First-principles data

tetragonal TiWO5 (I4) was studied in r²SCAN+U, where its calculated density equals 5.68 g/cm³ and its formation energy ΔE_cp relative to the most competing phases equals 48 meV/atom.

Within r²SCAN+U, cubic Fe3InO6 (Ia-3) is found to have a bulk modulus B of 197 GPa.

rhombohedral YAlH6 (R-3m) was studied in Meep, on r²SCAN with the gap of HSE06, where its ER of the wire-grid polarizer (WGP) at 193 nm equals 23.6 dB and its transmittance of the wire-grid polariser at a wavelength of 193 nm equals 28 %.

Within r²SCAN+rVV10, Sr9O7 (R-3m) is found to have an E_f of -2.6 eV/atom.

orthorhombic SiPS (Pbam) (temperature: 300) was studied in Boltzmann equation in the hybrid HSE06, where its average κ_L at 300 K (HSE06, BTE) equals 16.42 W m⁻¹ K⁻¹, its phonon thermal conductivity κ_ph at 300 K in the direction of poorest heat conduction, calculated with HSE06 equals 10.09 W m⁻¹ K⁻¹, its ratio of the largest to the smallest principal lattice thermal conductivity at 300 K calculated with the HSE06 hybrid functional equals 2.9, its HSE06 average phonon linewidth-to-frequency ratio at 300 K equals 0.9 % and its wave-like tunneling fraction of κ_L at 300 K from the Boltzmann transport equation with HSE06 equals 0.71 %.

Within r2SCAN meta-GGA, HfW3 (Immm) is found to have a root-mean-square band velocity at E_F of 5.49 10⁵ m/s, an ω_p (E ∥ a) of 6.21 eV, a Drude plasma frequency for E ∥ b of 5.93 eV and an unscreened plasma frequency along c of 4.90 eV.

Within r2SCAN meta-GGA, rhombohedral Ca3SiO5 is found to have a r²SCAN fraction of the positive part of CTE(300 K) compensated by modes with γ_i < 0 of 4 % and an α_V/3 at 300 K (r2SCAN, full QHA) of 9.7 ppm/K.

Ba2TaO4 (I4/mmm) was studied in HSE06 hybrid DFT, where its calculated band gap equals 0.0 eV.

trigonal LiRh3Ge6 (P-3m1) was studied in r2SCAN meta-GGA, where its red-green coordinate a* minus yellow-blue coordinate b* equals 1.0.

rhombohedral Li3BaCrRe3B8P16 (R3m) (temperature: 300) was studied in Boltzmann equation in PET-MAD, on a structure that the potential relaxed and DFT didn't, where its κ_C/(κ_P + κ_C) at 300 K (phonon BTE, ML potential) equals 28.25 %, its τ_4ph⁻¹/τ_tot⁻¹ for heat-carrying phonons at T = 300 K (machine-learned potential, Boltzmann equation) equals 7.1 %, its thermal-conductivity-weighted median phonon mean free path at 300 K from the BTE with a machine-learning interatomic potential equals 5.0 nm, its lattice thermal conductivity κ_a at 300 K (Boltzmann transport, ML potential) equals 1.92 W m⁻¹ K⁻¹, its b-axis lattice thermal conductivity at 300 K (machine-learned interatomic potential, phonon BTE) equals 1.92 W m⁻¹ K⁻¹ and its lattice thermal conductivity along the c axis at 300 K (BTE, MLIP) equals 0.45 W m⁻¹ K⁻¹.

orthorhombic TbVB4 (Cmmm) was studied in phonons alone in r²SCAN, at 300 K, where its electron MFP at 300 K from r²SCAN equals 14.1 nm.

Within r²SCAN0, monoclinic LuYB2O6 (C2/m) is found to have an ε_∞ of 3.12, a lowest optical phonon frequency at Γ of 95 1/cm and an ω_max(Γ) with LO–TO splitting of 1260 1/cm.

tetragonal V2H (P42/mnm) was studied in r2SCAN meta-GGA, where its magnetic moment per atom equals 0.0 μB per atom.

hexagonal Hf2TiTaAl3 (P6mm) was studied in r2SCAN meta-GGA, where its shear modulus G equals 106 GPa and its Young's modulus of elasticity equals 252 GPa.

Within r²SCANh, hexagonal ScNb3O6 (P63/mcm) is found to have a calculated band gap of 1.6 eV.

columbite-type SnO2 (temperature: 300) was studied in r2SCAN meta-GGA, where its lattice thermal conductivity along the most conductive direction at 300 K (BTE, r2SCAN) equals 31.25 W m⁻¹ K⁻¹, its isotopically pure average lattice thermal conductivity at 300 K (r2SCAN, BTE) equals 29.07 W m⁻¹ K⁻¹, its Γ_4ph/Γ_total of heat-carrying phonons at 300 K (r2SCAN, BTE) equals 2.5 %, its phonon mean-free-path at a normalised accumulated thermal conductivity of 0.5 at 300 K (Peierls–Boltzmann equation, r²SCAN) equals 96.7 nm, its lattice thermal conductivity along the a axis at 300 K from the Boltzmann transport equation with r2SCAN equals 27.58 W m⁻¹ K⁻¹ and its lattice thermal conductivity along the b axis at 300 K (BTE, r2SCAN) equals 25.14 W m⁻¹ K⁻¹. Experiment gives SnO2 (rutile, P42/mnm) a thermal conductivity of 55 W/(m K) (in the basal plane).

trigonal Na2UF6 (P-3) was studied in r²SCAN+U, where its shear modulus G equals 33 GPa and its Young's modulus of elasticity equals 85 GPa.

Within r2SCAN meta-GGA, TaVW5Re (R3m) is found to have a magnetic moment per atom of 0.0 μB per atom.

Within r2SCAN meta-GGA, trigonal KCu3O2 (P-3m1) is found to have a high-frequency dielectric constant ε_∞ (r2SCAN) of 4.90.

Na2CuAl3Se6 (C2/c) was studied in r2SCAN meta-GGA, where its cell volume per atom equals 24 Å³ per atom.

monoclinic ordered Hf0.5Zr0.5Cl4 (P2) was studied in HSE06 hybrid DFT, where its calculated minimum direct energy gap equals 4.85 eV and its calculated E_g^SOC equals 4.82 eV.

Within r²SCAN+rVV10, monoclinic InSb3O6 (C2) is found to have a calculated density of 6.18 g/cm³, a formation energy ΔE_cp relative to the most competing phases of 26 meV/atom and a crystal binding energy relative to isolated atoms of 4.35 eV/atom.

LaAg8In3 (I41/amd) was studied in r2SCAN meta-GGA, where its cell volume per atom equals 21 Å³ per atom.

tetragonal Li2NiGeO4 (P4122) was studied in r2SCAN meta-GGA, where its calculated density equals 5.00 g/cm³, its formation energy ΔE_cp relative to the most competing phases equals 5 meV/atom and its crystal binding energy relative to isolated atoms equals 4.77 eV/atom.